r2SCAN predicts that Ag2Al2STe3 in C2 has an average electron effective mass of 0.17 m0.
PBEsol gives Na2HgSnSe4 in I-4 an average electron effective mass of 0.19 m0.
AK13 predicts that CdMg2S2Se in Cm has an average electron effective mass of 0.38 m0.
PBEsol gives HfTi2SiO8 in Imm2 an average electron effective mass of 1.60 m0.
HSE06+D3 predicts that a 2D sheet of Ca2In2S5 in P-3m1 (thickness of 2 layers) has an average electron effective mass of 0.21 m0.
optB88-vdW predicts that SbAt3 in R-3 has an average electron effective mass of 0.38 m0.
rev-vdW-DF2 gives a sheet of BiSbSe2Te in R3m (2 layers) an average electron effective mass of 0.09 m0.
r2SCAN+D4 gives a 2D sheet of Bi2Se2Te in R3m (thickness of 2 layers) an average electron effective mass of 0.12 m0.
r2SCAN predicts that Ba2AuP in Fm-3m has an average electron effective mass of 0.17 m0.
SCAN+rVV10 predicts that Al6P2As3Sb in Pmm2 (remark: doubtful) has an average electron effective mass of 0.31 m0.
PBEsol predicts that CaGaBSnO6 in R3 has an average electron effective mass of 0.45 m0.
HISS+SOC gives a sheet of MoSSe in Pnnm (3 layers) (remark: doubtful) an average electron effective mass of 0.60 m0.
MS0 predicts that Ag2ZnSiO4 in I-4 has an average electron effective mass of 0.31 m0.
optB88-vdW predicts that Cs2CuAs in Cmcm has an average electron effective mass of 0.28 m0.
optPBE-vdW predicts that SnSeCNF in Pnma has an average electron effective mass of 0.69 m0.
MS1 predicts that BaPb4Te4S in Immm has an average electron effective mass of 0.18 m0.
r2SCAN+D3(BJ) gives LiN3 in C2/m an average electron effective mass of 1.32 m0.
optPBE-vdW gives ordered AgCl0.5I0.5 in I-42d an average electron effective mass of 0.22 m0.
MS2 predicts that Cu2Al2Se2TeS in P1 has an average electron effective mass of 0.20 m0.
mBEEF predicts that Lu2Ge2O7 in C2/m has an average electron effective mass of 0.42 m0.
rVV10 gives a 2D sheet of InGeTe3 in P-31m (thickness of 2 layers) an average electron effective mass of 0.07 m0.
TASK gives NaTaN2 in I-42d an average electron effective mass of 0.65 m0.
HSE06 gives a 2D sheet of InTaOBr4 in C2 (thickness of 4 layers) an average electron effective mass of 0.48 m0.
PBEsol gives K3Ag3As2 in R-3m an average electron effective mass of 0.25 m0.